formula  symmetry  theory  result
monoclinic Na3Dy2HoS6  C2/m, monoclinic  r²SCAN  avg. Bader charge (Na) 0.87 e; avg. Bader charge (Dy) 1.96 e; avg. Bader charge (Ho) 1.97 e; avg. Bader charge (S) -1.42 e
monoclinic CaBiO3  C2/m, monoclinic  r²SCAN  avg. Bader charge (Ca) 1.62 e; avg. Bader charge (Bi) 2.26 e; avg. Bader charge (O) -1.29 e
tetragonal ScMg2CBi  P4/mmm, tetragonal  r²SCAN  avg. Bader charge (Sc) 1.63 e; avg. Bader charge (Mg) 1.62 e; avg. Bader charge (C) -2.80 e; avg. Bader charge (Bi) -2.07 e
rhombohedral CuGa12Al6  R-3, rhombohedral  r²SCAN  avg. Bader charge (Cu) -0.24 e; avg. Bader charge (Ga) -0.47 e; avg. Bader charge (Al) 0.98 e
orthorhombic Sc4RhZn3  Pmmm, orthorhombic  r²SCAN  avg. Bader charge (Sc) 1.48 e; avg. Bader charge (Rh) -2.00 e; avg. Bader charge (Zn) -1.31 e
hexagonal SrRh3B2  P6/mmm, hexagonal  r²SCAN  avg. Bader charge (Sr) 1.32 e; avg. Bader charge (Rh) -0.38 e; avg. Bader charge (B) -0.09 e
triclinic C7H6AgF3N2O2  P-1, triclinic  r2SCAN+rVV10  avg. Bader charge (Ag) 0.63 e; avg. Bader charge (C) 0.74 e; avg. Bader charge (O) -1.25 e; avg. Bader charge (N) -1.26 e; avg. Bader charge (H) 0.22 e; avg. Bader charge (F) -0.68 e
triclinic C13H14AgBF4N2S2  P-1, triclinic  r2SCAN+rVV10  avg. Bader charge (F) -0.87 e